Calculated properties

Cu3VSeS3 (R3m, No. 160) by r²SCAN -> strongest Raman line 338 cm-1, strongest Raman line percent of area 29, strongest Raman line efficiency 2000 ×10⁻⁹ per cm per sr, total Raman efficiency 6900 ×10⁻⁹ per cm per sr, mean electronic permittivity 7.07
Sr6CaZr(BO3)6 (R-3), holes by HSE06 + spin-orbit coupling (remark: The holes are so heavy that they may hop rather than move in bands, which the calculation assumes) -> Seebeck coefficient at 600 K (doping 1e+18 per cm³) 812 μV/K, Seebeck coefficient at 600 K (doping 1e+19 per cm³) 614 μV/K, Seebeck coefficient at 600 K (doping 1e+20 per cm³) 416 μV/K, Seebeck coefficient at 600 K (doping 1e+21 per cm³) 216 μV/K
LiNO3·3H2O (Cmcm, No. 63), n-type conduction by HSE06 + spin-orbit coupling -> Seebeck coefficient at 600 K (doping 1e+18 per cm³) -716 μV/K, Seebeck coefficient at 600 K (doping 1e+19 per cm³) -517 μV/K, Seebeck coefficient at 600 K (doping 1e+20 per cm³) -320 μV/K, Seebeck coefficient at 600 K (doping 1e+21 per cm³) -133 μV/K
Sr5SnSe6 (C2/m, No. 12), n-type conduction by HSE06 + spin-orbit coupling -> Seebeck coefficient at 600 K (doping 1e+18 per cm³) -580 μV/K, Seebeck coefficient at 600 K (doping 1e+19 per cm³) -382 μV/K, Seebeck coefficient at 600 K (doping 1e+20 per cm³) -193 μV/K, Seebeck coefficient at 600 K (doping 1e+21 per cm³) -50 μV/K